Calculated properties

| compound | space group | case | functional | remark | result |
|---|---|---|---|---|---|
| YNiPb2 | Cmcm, no. 63 | - | DFT (r2SCAN) | - | calculated band gap 0.00 eV |
| V3PdCu | I4mm, no. 107 | (001) plane strained biaxially by +3% | DFT (r2SCAN) | - | V/N 13.6 Å^3/atom |
| Ga2AlPAs2 | P3m1 | at 3 GPa | hybrid DFT (HSE06) | - | calculated band gap 1.92 eV |
| Ir3Co | I4/mmm, no. 139 | uniaxial [001] strain of -2% | HSE12s | - | N(E) within ~0.2 eV of EF 0.407 states/eV per atom; DOS spin polarization near EF -2.24 %; largest on-site spin moment 2.541 μB |
| BaGe3Te4 | Pm | - | r²SCAN-L | - | onset energy of strong light absorption (abs. coeff. 10/μm) 1.343 eV; R(589 nm) 43.32 %; index of refraction at 589 nm 4.124; k at 589 nm 1.688; index of refraction at 193 nm 1.095; k at 193 nm 1.712 |
| PbSnMg2Se4 | R3m, no. 160 | - | PET-OMat-S (machine-learned potential) | without LO-TO splitting | highest optical phonon frequency at Γ 282 cm-1 |
| face-centered cubic tantalum | - | - | hybrid DFT (HSE06) | doubtful: it includes the strain energy of another functional's geometry | structural energy difference relative to the Pm-3n form 243.6 meV/atom |
| SiS | C2/m | - | rVV10 | - | S-site bond length averaged over the 2 nearest neighbours 2.185 Å |
| AgCuAl2Se4 | I-42m | - | DFT (r2SCAN) | - | V/N 23.0 Å^3/atom |
| ScCoC | P42/mmc | spins ferromagnetic | r²SCAN-L | doubtful | total magnetic moment per atom 0.17 μB per atom |
| Ge3Se | Cmcm, no. 63 | - | DFT (r2SCAN) | - | K0 49 GPa |
| USn | R-3m, no. 166 | uniaxial [0001] strain of +0.8% | DFT-LDA | - | calculated band gap 0.00 eV |
| TiMnGaC | P-6m2, no. 187 | - | WC | - | total magnetic moment per atom 0.24 μB per atom |
| Ba2ScBiN6 | P4/mmm, no. 123 | uniaxial [110] strain of +2.4% | DFT (r2SCAN) | - | lattice parameter along the a axis 4.354 Å; lattice parameter c 8.561 Å; density ρ 6.274 g/cm3; avg. NN distance rNN 2.326 Å; minimum first-shell distance around Sc 2.124 Å; d_max from Sc to its first coordination shell 2.177 Å |
| Fr2ZnCdAs2 | P-6m2, no. 187 | (0001) plane strained biaxially by +1% | r²SCAN+D4+SOC | - | V/N 34.2 Å^3/atom |
| C8H32N4O16P4 | I-4, no. 82 | under 2 GPa | HSE06+D3(BJ) | - | calculated lowest direct band-gap energy E_dir 7.663 eV |